Calculated properties

compound  space group  method  G-modulus [GPa]  Young's modulus [GPa]
orthorhombic CoGa3Si2O10  P21212, orthorhombic  DFT (r2SCAN)  78  201
orthorhombic ZnBe2S3  Imm2, orthorhombic  r2SCAN+rVV10  56  139
RuIrSiP  P21/c  DFT (r2SCAN)  92  244
orthorhombic MgW2O6  Pmn21, orthorhombic  r2SCAN+U  82  206
cubic CuCo5Se8  F-43m, cubic  DFT (r2SCAN)  43  113
Sc2S3  P21/m  r2SCAN+rVV10  42  104
monoclinic NiNbO4  C2/m, monoclinic  DFT (r2SCAN)  49  135
tetragonal HfPd2Au  I4/mmm, tetragonal  DFT (r2SCAN)  75  199
HfTi2O6  C2/m  r2SCAN+rVV10  58  157
monoclinic SnGeSi2As4  C2/m, monoclinic  r2SCAN+rVV10  22  55
RhPdIn2  Fm-3m  r2SCAN+rVV10  33  93
tetragonal Zr4InGa11  I4/mmm, tetragonal  DFT (r2SCAN)  31  84
monoclinic HgIr2S5  C2/m, monoclinic  DFT (r2SCAN)  27  70
triclinic Ca15Ge9O32  P1, triclinic  DFT (r2SCAN)  43  110
tetragonal iron thiogallate  I-4, tetragonal  DFT (r2SCAN)  22  57
triclinic Be2V2O7  P-1, triclinic  r2SCAN+rVV10  57  145
InGa2AlO6  C2/c  r2SCAN+rVV10  79  207
monoclinic MgTa2C3  C2/m, monoclinic  DFT (r2SCAN)  183  440
tetragonal strontium chromite  P4/mmm, tetragonal  DFT (r2SCAN)  120  297
tetragonal BaTa18Mo16As4  P4/mmm, tetragonal  r2SCAN+rVV10  78  203
orthorhombic bismuth metasilicate  Cmc21, orthorhombic  DFT (r2SCAN)  51  125
A-site-ordered perovskite strontium copper titanate  -  r2SCAN+U  125  316
triclinic Ca2Ni5O12  P-1, triclinic  r2SCAN+U  53  139
triclinic K2NaSrCaY3Mn4O16  P-1, triclinic  DFT (r2SCAN)  75  188